When HfVTi2Si8 (Cm) is calculated with PBEsol, the mean separation ⟨d⟩ between hafnium and its 10 closest neighbors is 2.711 angstrom and the mean separation ⟨d⟩ between vanadium and its 10 closest neighbors is 2.612 angstrom.